First-principles data

Compound, System, Functional, Remark, Result
vitreous As2Se3, "reaction Se-Se + H2O → Se-OH + H-Se of one molecule with one Se-Se bond, single bond picked as typical, 2.37 Å, attacked Se with Se/As neighbour counts 1/1, leaving Se with Se/As counts 1/1, angle 101° to the bond", PBE0-D3(BJ) on r²SCAN+rVV10 geometries, a learned potential made the glass, computed HOMO–LUMO gap at Γ of the initial molecule-free cell 2.58 eV; computed Γ-point band gap of the supercell in the pre-reaction complex 2.51 eV; computed gamma-point energy gap of the simulation cell at the TS geometry 2.62 eV; computed Γ-point electronic gap of the cell in the reaction's final state 2.59 eV
amorphous InGaZnO4, "reaction In-O + HCl → In-Cl + H-O of one molecule with one In-O bond, at one 2.09 Å bond picked for a low transition state and for a low product, with the attacked In bonded to 5 O, and the leaving O to 1 Zn and 2 In at angles of 93° and 132° to the bond", PBE0-D3(BJ) on r²SCAN+rVV10 geometries, a learned potential made the glass; the molecule falls apart with no barrier, computed Γ-point electronic gap of the cell in the reaction's final state 3.35 eV
vitreous LaAlO3, "reaction Al-O + H2 → Al-H + H-O of one molecule with one Al-O bond, reaction at Al in 4-fold O coordination, cleaving a representative 1.76 Å bond to O that is linked to 2 Al and 1 La at 113° and 125° to the cleaved bond", PBE0-D3(BJ) on r²SCAN+rVV10 geometries, a learned potential made the glass, computed HOMO–LUMO gap at Γ of the initial molecule-free cell 6.04 eV; computed Γ-point band gap of the supercell in the pre-reaction complex 6.08 eV